DFT results

- aluminum monoselenide [Pnnm]: r2SCAN meta-GGA (remark: without LO-TO splitting) highest phonon wavenumber at q = 0 (without LO–TO splitting) 440 1/cm
- Pb3Mg2S3Se2 [R3m]: DFT (PBEsol) (remark: without LO-TO splitting) highest phonon wavenumber at q = 0 (without LO–TO splitting) 294 1/cm
- marcasite-type RuAs2 [Pnnm], +3% uniaxial strain along [001]: DFT (PBEsol) (remark: without LO-TO splitting) highest phonon wavenumber at q = 0 (without LO–TO splitting) 302 1/cm
- Zr₄InAl [P6̄m2]: MACE-MPA-0 (machine-learned potential) (remark: without LO-TO splitting) highest phonon wavenumber at q = 0 (without LO–TO splitting) 256 1/cm
- Li₂Hg₂PSb [R3m], -1.5% uniaxial strain along [1-100], other dimensions held: PET-MAD-S 1.6 (machine-learned potential) (remark: without LO-TO splitting) highest phonon wavenumber at q = 0 (without LO–TO splitting) 309 1/cm
- Cs₂NaZnF₆ [Fm3̄m], at 16 GPa: vdW-DF-C09 (remark: without LO-TO splitting) highest phonon wavenumber at q = 0 (without LO–TO splitting) 515 1/cm
- In₂Ga₄N₃Sb₃ [P3m1]: r2SCAN meta-GGA (remark: without LO-TO splitting) highest phonon wavenumber at q = 0 (without LO–TO splitting) 598 1/cm
- BeCdSi₂P₄ [I4̄]: DFT (PBEsol) (remark: without LO-TO splitting) highest phonon wavenumber at q = 0 (without LO–TO splitting) 528 1/cm
- MgGaAlSeS2Te [P1], +0.8% biaxial strain in the (001) plane: DFT (PBEsol) (remark: without LO-TO splitting) highest phonon wavenumber at q = 0 (without LO–TO splitting) 430 1/cm
- Ta₂NbCN₂ [Pm], +1.5% shear strain between [100] and [010]: r2SCAN meta-GGA (remark: without LO-TO splitting) highest phonon wavenumber at q = 0 (without LO–TO splitting) 734 1/cm
- Cu2ZnGeSeSTe2 [Cm], on the lattice of Cu2ZnSiSeSTe2: DFT (PBEsol) (remark: without LO-TO splitting) highest phonon wavenumber at q = 0 (without LO–TO splitting) 317 1/cm
- ZrTiVN₃ [Imm2]: DFT (PBEsol) (remark: without LO-TO splitting) highest phonon wavenumber at q = 0 (without LO–TO splitting) 594 1/cm
- RbNaTeBr₄Cl₂ [C2]: PET-OMAD-S+D3(BJ) (machine-learned potential) (remark: doubtful: it relaxed to a cell whose proportions differ from the given one's by over 8%; without LO-TO splitting) highest phonon wavenumber at q = 0 (without LO–TO splitting) 254 1/cm
- Cd₄HgS₄Te [Imm2], +2% biaxial strain in the (001) plane, other dimensions held: PET-OMat-S (machine-learned potential) (remark: without LO-TO splitting) highest phonon wavenumber at q = 0 (without LO–TO splitting) 243 1/cm
- NiAs-type CrTe [P63/mmc]: MACE-MPA-0 (machine-learned potential) (remark: without LO-TO splitting) highest phonon wavenumber at q = 0 (without LO–TO splitting) 191 1/cm
- thortveitite (scandium disilicate) [C2/m], at 12 GPa: DFT (PBEsol) (remark: without LO-TO splitting) highest phonon wavenumber at q = 0 (without LO–TO splitting) 1186 1/cm
- TiRuPdGa [I4̄m2]: DFT (PBEsol) (remark: without LO-TO splitting) highest phonon wavenumber at q = 0 (without LO–TO splitting) 250 1/cm
- InGa₅P₃Sb₃ [P3m1], on the lattice of InAl5P3Sb3: r2SCAN meta-GGA (remark: without LO-TO splitting) highest phonon wavenumber at q = 0 (without LO–TO splitting) 350 1/cm
- HfZr₃CN₂ [Imm2]: DFT (PBEsol) (remark: without LO-TO splitting) highest phonon wavenumber at q = 0 (without LO–TO splitting) 571 1/cm
- ZrIrGe [P6̄2m]: DFT (PBEsol) (remark: without LO-TO splitting) highest phonon wavenumber at q = 0 (without LO–TO splitting) 273 1/cm
- Cd₂Hg₂ZnS₅ [I4̄m2], -0.5% biaxial strain in the (001) plane: DFT (PBEsol) (remark: without LO-TO splitting) highest phonon wavenumber at q = 0 (without LO–TO splitting) 294 1/cm
- AlB3As4 [R3m], at 16 GPa: MACE-MPA-0 (machine-learned potential) (remark: without LO-TO splitting) highest phonon wavenumber at q = 0 (without LO–TO splitting) 615 1/cm
- Ba₂ScO₃F [P4/nmm], -2.4% uniaxial strain along [001], other dimensions held: HSE06 hybrid DFT (remark: without LO-TO splitting) highest phonon wavenumber at q = 0 (without LO–TO splitting) 621 1/cm
- Sr₃AsFBr₂ [P4/mmm]: r2SCAN meta-GGA (remark: without LO-TO splitting) highest phonon wavenumber at q = 0 (without LO–TO splitting) 195 1/cm